Calculated properties

compound, space group, case, method, remark, result
MnFe4Al3, P4/mmm, -, LDA, doubtful, elastic constant C13 162.7 GPa; elastic constant C33 337.2 GPa; elastic constant C44 168.9 GPa; largest spin moment on one atom 1.466 μB; magnetocrystalline anisotropy (positive for an easy axis) 0.026 meV/atom; magnetocrystalline anisotropy per volume (positive for an easy axis) 0.386 MJ/m³
GaInSTe, No. 46, at p = 4.5 GPa, HSE06, -, theoretical smallest direct gap 0.376 eV
SnCd2GeP4, No. 40, -, MACE-MPA-0 (machine-learned potential), -, energy of formation -0.05 eV/atom
Sc6NiPt3Cu6, P-6, -, PET-OMAD-S (machine-learned potential), -, volume 16.3 Å³/atom
PbBeZn2Se4, P3m1, -, PBEsol, doubtful: the gap is so narrow that the bands may be inverted, hole mass (harmonic mean over directions) 0.417 m_e
AlIn3N4, No. 8, -, BLYP+D3, -, volume 14.8 Å³/atom
titanium monoselenide, No. 187, -, r2SCAN, -, elastic constant C13 79.36 GPa; elastic constant C33 284.4 GPa; elastic constant C44 121.8 GPa; Poisson's ratio (Hill average) 0.215; longitudinal speed of sound in a polycrystal 6.244 km/s; transverse speed of sound in a polycrystal 3.763 km/s
SnGe, No. 186, -, r2SCAN, -, longitudinal speed of sound in a polycrystal 4.314 km/s; transverse speed of sound in a polycrystal 2.554 km/s; elastic Debye temperature 274.9 K
PdCaP, No. 194, -, vdW-DF-cx, -, energy of formation -1.05 eV/atom
potassium astatide, No. 225, -, PBEsol, -, energy of formation -1.42 eV/atom
K2NiCl5, I4mm, on the lattice of Rb2NiCl5, LDA, -, largest spin moment on one atom 0.602 μB
MnLaSbO6, No. 149, at p = 3 GPa, PBEsol, -, largest spin moment on one atom 2.683 μB; magnetocrystalline anisotropy (positive for an easy axis) 0.000 meV/atom; magnetocrystalline anisotropy per volume (positive for an easy axis) 0.002 MJ/m³; orbital moment of the most magnetic element -0.022 μB
BiMg6Ca3Sb2As3, No. 157, -, HSE06, -, volume 26.1 Å³/atom
PtCoLaSi2, No. 129, fixed LaIrPtSi2 cell, HSE03, -, theoretical band gap 0.00 eV
Ba3ZnO4, Amm2, -, r2SCAN, -, mean electron mass 0.44 m_e
C7H3IN4, No. 4, at p = 3 GPa, LDA, -, mean electron mass 3.77 m_e
NiW3Ti2, No. 5, at p = 2 GPa, EAM (force field), doubtful, volume 15.8 Å³/atom
LuTaSe4, P2/c, at 1 GPa, HSE06, -, lattice constant a 6.441 Å; lattice constant b 6.896 Å; lattice constant c 6.697 Å; density 7.713 g/cm³; mean distance to the nearest neighbour 2.551 Å; shortest distance from Ta to its first shell of neighbours 2.423 Å
Pt3LaB, No. 99, -, PBEsol, -, lowest optical phonon at the zone centre (negative if imaginary) 83.36 cm⁻¹
Ni6Co2MnFe3, No. 6, -, PET-OMat-S (machine-learned potential), -, shear modulus (Hill average) 72.76 GPa; Young's modulus (Hill average) 191.0 GPa; Poisson's ratio (Hill average) 0.312; longitudinal speed of sound in a polycrystal 5.589 km/s; transverse speed of sound in a polycrystal 2.919 km/s; elastic Debye temperature 434.2 K
Al2MnGeO6, No. 146, -, rigid-ion Morse (force field), -, lowest optical phonon at the zone centre (negative if imaginary) 184.2 cm⁻¹
FeCaOS, No. 36, -, MACE-MPA-0 (machine-learned potential), -, shear modulus (Hill average) 22.46 GPa; Young's modulus (Hill average) 58.96 GPa; highest zone-centre vibration of the computed cell 478.5 cm⁻¹; Poisson's ratio (Hill average) 0.312; longitudinal speed of sound in a polycrystal 5.082 km/s; transverse speed of sound in a polycrystal 2.654 km/s
MgScCuZn, F-43m, -, LDA, -, density of states within about 0.4 eV of the Fermi level 0.545 states/eV per atom
HfTiS3Se, Cm, -, HSE06+D3, -, theoretical smallest direct gap 0.946 eV